Computed values

formula & space group & case & theory & remark & result \\
\hline
amorphous indium-zinc oxide (1:1 In:Zn) & - & O atom (bonded to 3 In; 2.97 Å from the defect) at interstitial H (charge -1; as H on metal; nearest metals In at 1.8 Å, In at 2.7 Å, Zn at 2.9 Å, In at 2.9 Å and Zn at 3.5 Å) & LAK on r²SCAN geometries & such values missed their lab check; a learned potential made the glass; the structure isn't a minimum in HSE06; usually not the lowest form at this charge & quadrupole coupling C_Q of ¹⁷O 4.07 MHz \\
the reaction N2H4* → 2 NH2* on Ru(10-15) precovered with 2.2 tmm per nm² & - & 1.35 nm² cell, tmm: trimethylenemethane & harmonic transition-state theory on RPBE//rev-vdW-DF2 & the layer has a lower arrangement that the search missed; counts from the reactant's rearranged layer; the search may have missed a lower arrangement of the layer; any barrier to entering the layer is left out & log10 of the reaction probability per collision from the gas (300 °C, if the layer doesn't block it) -0.1 \\
gas-phase reaction MoCl4 + CH3CH2OH → Mo(CH3CH2O)Cl3 + HCl & - & - & ωB97X-D3(BJ) & - & Mo-O distance (new bond in the first product) 1.83 Å; Mo-O Mayer bond order (new bond in the first product) 1.06; Hirshfeld charge on the Mo in the first product 0.66 e; H-Cl distance (new bond in the second product) 1.28 Å; H-Cl Mayer bond order (new bond in the second product) 0.99 \\
amorphous SiOₓ with x = 1.75 (modelled as Si40O70) & - & reaction Si-Si + NH3 → Si-NH2 + H-Si of one molecule with one Si-Si bond, at one 2.35 Å bond picked as typical, with the attacked Si bonded to 3 O and 1 Si, and the leaving Si to 3 O and 1 Si at angles of 102°, 103° and 132° to the bond & transition-state theory on r²SCAN+rVV10 & not checked against measurements; the glass is a bond-switching model; other bonds change too; may be several orders of magnitude too high; no tunnelling or back reaction & log10 of the rate constant in s⁻¹ (once the molecule is beside the bond, 25 °C) -35.7; log10 of the rate per bond in s⁻¹ (in equilibrium with the gas at 1 bar, 25 °C) -35.8 \\
CrF3(s) & R-3c & etch reaction CrF3(s) + 2 CH4(g) → CrF(CH3)2(g) + 2 HF(g) & RPBE//r²SCAN+rVV10 & only r2SCAN+rVV10 has a lab check's verdict & overall reaction energy per atom removed 4.75 eV \\
cadmium telluride & - & substitutional Re on the Cd site & r²SCAN+rVV10 with HSE06 band edges & a further charge may be stable & highest stable charge 2 e; lowest stable charge 0.00 e \\
CH3CH(CH3)OH on Me-amd-precovered Rh(111) (2.5 Me-amd/nm²) & - & 1.57 nm² cell, Me-amd: N,N'-dimethylacetamidinate & rev-vdW-DF2 & this method missed its lab check on clean surfaces; the clean surface's cell may differ in width; it binds differently on the clean surface & change in adsorption energy from the clean surface (positive if weaker) -0.01 eV \\
mixed H/I-terminated Si(110), made from the one-H-per-top-Si-atom surface by replacing 0.8 H per nm² with I & - & 1.25 nm^2 surface supercell & rev-vdW-DF2//r²SCAN+rVV10 & r2SCAN+rVV10 missed its lab check on level shifts & shift of the vacuum level from the unmodified surface (against the potential deep in the slab) 0.16 eV \\
amorphous In-Ga oxide (In:Ga = 1:5) & - & In atom (bonded to 6 O; 3.74 Å from the defect) at an O vacancy holding two H (charge 0; as two H on metals; the missing O was bonded to 1 In and 2 Ga; nearest metals Ga at 2.0 Å, In at 2.0 Å, Ga at 2.4 Å, Ga at 3.0 Å and Ga at 3.2 Å) & r2SCAN & such values missed their lab check, which had only other elements; a learned potential made the glass; the sign means little, as η is near 1 & quadrupole coupling C_Q of ¹¹⁵In 225 MHz; field-gradient asymmetry η 0.95 \\
heavily doped CdTe (F-43m) with 3.12% substitution of Cd by Na ([Na] = 4.5×10²⁰ cm⁻³) & - & neutral dopant repeated periodically, cell clamped at the dopant-free r2SCAN+rVV10 lattice, SO coupling ignored & LAK on r²SCAN geometries & the same calculation in HSE06 missed its lab check & computed change in the band gap (undoped host with as many holes in jellium) 0.007 eV; rise of the absorption edge (undoped host with as many holes in jellium) 0.257 eV; optical effective mass (undoped host with as many holes in jellium) 0.622 m_e; unscreened plasma energy (undoped host with as many holes in jellium) 1.00 eV \\
amorphous indium-gallium oxide (1:2 In:Ga) & - & O atom (bonded to 2 In and 1 Ga; 3.83 Å from the defect) at an O vacancy (charge +2; the missing O was bonded to 1 In and 2 Ga; nearest metals Ga at 2.0 Å, Ga at 2.3 Å, In at 2.5 Å, Ga at 2.9 Å and Ga at 3.1 Å) & LAK on r²SCAN geometries & such values missed their lab check; a learned potential made the glass & quadrupole coupling C_Q of ¹⁷O 4.21 MHz \\
ferroelectric lithium niobate & - & W at an interstitial site, best-case growth conditions for incorporation, μ_W = 0 eV with the elemental standard state as zero & r²SCAN with HSE06 band edges & a lower state may be missing; not checked against measurements & formation energy with Fermi level at valence band top (charge +1) -1.00 eV \\
amorphous In-Ga-Zn-O (In:Ga:Zn = 1:3:2) & - & O atom (of those within 4 Å) whose 1s level changes most at an O vacancy holding one H (charge +1) & HSE06 on r²SCAN geometries & such values missed their lab check; a learned potential made the glass; some sites include a lasting rearrangement of the glass & size of the quadrupole coupling C_Q of ¹⁷O (mean over the 3 sites where it's bonded to 1 In and 2 Ga) 5.29 MHz; size of the quadrupole coupling C_Q of ¹⁷O (mean over the 3 sites where it's bonded to 1 In, 2 Ga and 1 Zn) 3.27 MHz \\
amorphous indium gallium zinc oxide (In:Ga:Zn = 4:1:1 in atomic ratio) with interstitial hydrogen & - & 174-atom cell, configuration 3 & HSE06 (relaxed in HSE06) & a learned potential made the glass; the activation energy is too high, to judge by measurements & long-range migration barrier from the deepest site (charge +1) 1.21 eV \\
wet-etch step in which OH⁻(aq) breaks the Ge-Ge bond of Ge(SiH3)2(OH)-GeH3 (cluster model of SiGe) & - & microsolvated by 3 extra waters, 1 mol/L etchant, associative route & PBE0-D3(BJ)/SMD//B3LYP-D4 & this method missed its lab check; ωB97M-V's barriers for Ge and SiGe are far above those from measured etch rates & Gibbs energy barrier at 25 °C (largest rise from the reactants or any minimum reached first) 83.3 kJ/mol; log10 of the Eyring rate per bond in s⁻¹ (25 °C, 1 mol/L of etchant) -1.8 \\
amorphous In-Ga-Zn-O (In:Ga:Zn = 5:1:3) & - & O atom (bonded to 2 Ga and 1 Zn; 3.56 Å from the defect) at an O vacancy (charge 0; the missing O was bonded to 2 In, 1 Ga and 1 Zn; nearest metals In at 1.7 Å, In at 1.9 Å, Zn at 2.6 Å, Ga at 3.2 Å and Ga at 3.3 Å) & r2SCAN & such values missed their lab check; a learned potential made the glass & quadrupole coupling C_Q of ¹⁷O -4.47 MHz; field-gradient asymmetry η 0.70 \\
gas-phase negative ion formation via e⁻ + TaCl4(OH) → TaCl3(OH)⁻ + Cl & - & - & CCSD(T)//ωB97X-D3(BJ) & not checked against measurements & thermochemical threshold energy at 0 K 2.08 eV \\
indium phosphide & No. 216 & Ga_In at the In core of the 30° Shockley partial dislocation, Burgers vector 1/6⟨112⟩, line along ⟨110⟩, glide plane (111), core structure: glide set, with its core atoms paired along the line, one defect per 16.7 Å of line & HSE06 on r²SCAN geometries & the same calculation in r2SCAN missed its lab check in Si & binding energy to the dislocation (positive if they attract, Fermi level 0.83 eV above the valence band) 0.16 eV; binding energy to the dislocation (positive if they attract, Fermi level 1.33 eV above the valence band) 0.14 eV \\
H–Ge(111) (one H on each surface Ge) & - & ordered monolayer of the alkene C6H12 (Ge-H* + R-CH=CH2 → Ge-CH2CH2R*, R = butyl), molecules packed at 4.81 per nm², 2 to a cell & rev-vdW-DF2 & this kind of calculation missed its lab check; such tilts were far too large & mean tilt of the tails from the surface normal 39.5 degrees \\
rutile tin dioxide & - & substitutional Os on the Sn site, charge +1, spin 3/2, about D2h symmetry, nucleus: Sn with 6 O at 2.05 to 2.11 Å, 3.21 Å from the atom with the most spin, mean of 2 alike & r²SCAN on HSE06 geometries & the isotropic part lacks core polarization & isotropic ¹¹⁹Sn hyperfine coupling a -254 MHz; axial ¹¹⁹Sn hyperfine coupling b (A∥ = a + 2b) -6.28 MHz \\
bixbyite indium oxide & - & substitutional Mg on the In site, on In bonded to 6 O at 2.19 Å on average, magnetization 2 μB per cell at charge +1 and 1 μB per cell at charge 0 & HSE06 & the same atoms are lower as another defect & mass-weighted displacement ΔQ between the charge states (+1/0) 3.57 amu^½ Å; largest displacement of an atom between the charge states (+1/0) 0.24 Å \\
SiF(a) + H(a) → HF(a) + Si(a) on Ir(100) & - & - & harmonic transition-state theory on RPBE//rev-vdW-DF2 & - & log10 of the forward rate constant in s⁻¹ (200 °C, per site at unit coverages) -10.9; log10 of the forward rate constant in s⁻¹ (300 °C, per site at unit coverages) -6.7; log10 of the forward rate constant in s⁻¹ (400 °C, per site at unit coverages) -3.7; log10 of the backward rate constant in s⁻¹ (300 °C, per site at unit coverages) 8.8 \\
the gas-phase dissociative electron attachment e⁻ + MoMeCl5 → MoCl5⁻ + CH3 & - & - & CCSD(T)//ωB97X-D3(BJ) & not checked against measurements; some of this molecule's thresholds have a large triples correction & thermochemical threshold energy at 0 K -3.63 eV \\
(101)-oriented alpha-cristobalite SiO2 with 4.9 Q3 Si-OH surface sites per nm² & - & band of the Si-O stretch of OH bonded to Si and Zn (one mode per cell) at the reacting site before the step Zn-O-H* + Hf(NMe2)4 → Zn-O-Hf(NMe2)3* + HNMe2 (earlier: ZnMe2 binds at O-H and loses Me as CH4, then H2O replaces the grafted group's Me with OH, releasing CH4), supercell cross-section 1.6 nm² & r²SCAN+rVV10 & such values missed their lab check in r2SCAN+rVV10 & harmonic wavenumber 865 cm-1; harmonic wavenumber with D in place of H 860 cm-1 \\
anatase (titanium dioxide) & - & substitutional N on the O site, N↑ − N↓ equivalent to 1 μB at q = +6 and 0 μB at q = +5, higher-lying local minimum at q = +5 & HISS & it has rearranged away from the named sites; one charge is never the lowest (negative U); an unsure charge correction & mass-weighted displacement ΔQ between the charge states (+6/+5) 4.11 amu^½ Å; largest displacement of an atom between the charge states (+6/+5) 0.52 Å \\
Gd-doped 180° (110) domain wall (Gd on the Hf site) in the polar orthorhombic Pca2_1 phase of Hf0.5Zr0.5O2 & - & tetragonal-reversed, polar-in-register wall, cations layered in alternating planes along c, charge -1, position (0, 0, 0) of the non-polar parent unit cell, one defect every 74 Å² of wall, wall advancing by O crossing the cation plane & PBEsol on r²SCAN+rVV10 geometries & not checked against measurements; depends on the cell's width; uncorrected for its images' field, which can attract the wall & highest overall climb for the wall to pass the defect (easier direction) 0.320 eV; highest overall climb for the wall to pass the defect (harder direction) 0.366 eV \\
amorphous In-Zn oxide (In:Zn = 1:2) & - & Zn atom (bonded to 4 O; 2.64 Å from the defect) at an O vacancy (charge +2; the missing O was bonded to 2 In and 1 Zn; nearest metals In at 2.1 Å, Zn at 2.2 Å, In at 2.3 Å, Zn at 2.6 Å and Zn at 3.2 Å) & r2SCAN & not checked against measurements; a learned potential made the glass; without the cell's charged background, about 0.2 eV higher per unit of positive charge; with the core hole its sign may differ & initial-state Zn 1s binding-energy shift (relative to its element's mean in the defect-free film) 0.16 eV; initial-state Zn 1s binding-energy shift (relative to the same atom without the defect) 0.33 eV \\
bare (10-10) face of GaN & - & N atom (bonded to H and 2 C, and to Ga of the surface; donating an H bond to N) of intact adsorbed HNMe2, coverage 1.01 × 10¹⁴ cm⁻² & PBEsol ΔSCF on r²SCAN+rVV10 geometries & its lab check passed, but had no case like this & core-level N 1s binding energy (from the vacuum level of the adsorbate-free surface, calibrated to one measured line) 405.39 eV; core-level N 1s binding-energy shift (relative to the substrate's own line) 3.31 eV \\
cyclo[CCCCHCH] adsorbed on Si/Ti-terminated Ti5Si3(0001) & - & - & rev-vdW-DF2 & this method missed its lab check; the program warned about an electronic state & formation energy (against CH4(g) and H2(g)) 4.23 eV \\
[Zr(C3H6NO3)(OH)3(H2O)2] (solvent: water) & - & capped octahedral, singlet, ligand bound by 1 amine N and 1 carboxyl O, protonated at alcohol O; ligand, in any protonation state: L-serinate & ωB97M-V/SMD//B3LYP-D4 with 12 explicit outer waters & - & total intrinsic atomic orbital charge on the outer waters -0.08 e \\
2H-MoTe2 & P63/mmc & vanadium (V, which isn't a vacancy) on Mo's site & r²SCAN+rVV10 with HSE06 band edges & less sure for a partly filled d or f shell; this method missed its lab check & transition level above valence band (0/-1) 0.36 eV; transition level below conduction band (0/-1) 0.83 eV \\
Ti(CH3)Cl3* → TiCl3* + CH3* on silicon-terminated C54-TiSi2(111) with 17.6 preadsorbed H/nm² & - & cell cross-section 1.36 nm^2 & optB88-vdW//rev-vdW-DF2 & the same calculation in rev-vdW-DF2 missed its lab check on clean surfaces' barriers; the surface itself rearranges; the layer rearranges into a higher form than its reference, and a lower one may exist; it may split as it lands; the layer has a lower arrangement that the search missed; the barrier may be far too high, as the path may not begin at the reactant's lowest pose; the search may have missed a lower arrangement of the layer; may include a further rebuilding of the surface; only an estimate, as no saddle converged & activation barrier from the adsorbed reactant 0.78 eV \\